{"compound": "PbCd4Se5", "space_group": "I-4", "method": "LDA", "remark": "doubtful", "directional harmonic mean hole mass ⟨1/mh*⟩⁻¹ [mₑ]": 0.853}
{"compound": "BaCaW2O8", "space_group": "I-4", "method": "mTASK", "remark": "doubtful", "directional harmonic mean hole mass ⟨1/mh*⟩⁻¹ [mₑ]": 2.629}
{"compound": "RbInAsH", "space_group": "P3m1", "method": "r²SCAN", "remark": "doubtful", "directional harmonic mean hole mass ⟨1/mh*⟩⁻¹ [mₑ]": 0.205}
{"compound": "BaSr3CaO5", "space_group": "Cm", "method": "r2SCAN+D3(BJ)", "remark": "doubtful", "directional harmonic mean hole mass ⟨1/mh*⟩⁻¹ [mₑ]": 1.812}
{"compound": "Sn3PbO6", "space_group": "R3", "method": "r²SCAN", "directional harmonic mean hole mass ⟨1/mh*⟩⁻¹ [mₑ]": 0.757, "Voigt–Reuss–Hill shear modulus [GPa]": 15.89, "Young's modulus E in the Hill approximation [GPa]": 39.78, "max. Γ phonon freq. (computed cell) [1/cm]": 614.2, "νH": 0.252}
{"compound": "AuCuAl2Te4", "space_group": "I-42m", "method": "r²SCAN", "directional harmonic mean hole mass ⟨1/mh*⟩⁻¹ [mₑ]": 0.225}
{"compound": "NaLiCdSnTe4", "space_group": "I-4", "method": "r²SCAN", "directional harmonic mean hole mass ⟨1/mh*⟩⁻¹ [mₑ]": 0.447, "max. Γ phonon freq. (computed cell) [1/cm]": 291.5}
{"compound": "Na3Ag2AuCl6", "space_group": "C2/m", "method": "LDA", "remark": "doubtful", "directional harmonic mean hole mass ⟨1/mh*⟩⁻¹ [mₑ]": 2.070}